First-principles data

[DFT-r2SCAN] HfSi₂ (#63), free-standing (001) slab, 1.09 nm thick,, 6 atomic layers, 300 K, current along [100] (remark: not checked against measurements): width-normalised ballistic conductance for a chemical potential shift of -0.2 eV = 5.95 G₀/nm, width-normalised ballistic conductance for a chemical potential shift of -0.1 eV = 5.42 G₀/nm, width-normalised ballistic conductance for a chemical potential shift of +0.1 eV = 5.42 G₀/nm, width-normalised ballistic conductance for a chemical potential shift of +0.2 eV = 5.01 G₀/nm
[RPBE on rescaled r2SCAN geometries] Al₃Ir (#194), free-standing (101̄0) slab, 1.94 nm thick,, 16 atomic layers, both faces Al-terminated, 300 K, current along [0001] (remark: not checked against measurements; partly reconstructed from the ideal cut): width-normalised ballistic conductance for a chemical potential shift of -0.2 eV = 5.41 G₀/nm, width-normalised ballistic conductance for a chemical potential shift of -0.1 eV = 5.21 G₀/nm, width-normalised ballistic conductance for a chemical potential shift of +0.1 eV = 4.57 G₀/nm, width-normalised ballistic conductance for a chemical potential shift of +0.2 eV = 4.48 G₀/nm
[PBEsol + non-self-consistent spin-orbit coupling on rescaled r2SCAN geometries] Os₂Al₃ (#139), free-standing (001) slab, 2.83 nm thick,, 20 atomic layers, both faces Al-terminated and cut 1.26 Å above the next Os layer, 300 K, current along [010] (remark: not checked against measurements): width-normalised ballistic conductance for a chemical potential shift of -0.2 eV = 29.0 G₀/nm, width-normalised ballistic conductance for a chemical potential shift of -0.1 eV = 24.2 G₀/nm, width-normalised ballistic conductance for a chemical potential shift of +0.1 eV = 17.3 G₀/nm, width-normalised ballistic conductance for a chemical potential shift of +0.2 eV = 14.7 G₀/nm
[DFT-r2SCAN] Rh (#225), free-standing (110) slab, 1.21 nm thick,, 9 atomic layers, with 9.8 N atoms/nm² adsorbed in an ordered layer on the top face, 300 K, current along [001] (remark: not checked against measurements; magnetic here, unlike the bulk, perhaps spuriously; functionals differ widely on its moments): width-normalised ballistic conductance for a chemical potential shift of -0.2 eV = 18.3 G₀/nm, width-normalised ballistic conductance for a chemical potential shift of -0.1 eV = 17.7 G₀/nm, width-normalised ballistic conductance for a chemical potential shift of +0.1 eV = 16.5 G₀/nm, width-normalised ballistic conductance for a chemical potential shift of +0.2 eV = 16.1 G₀/nm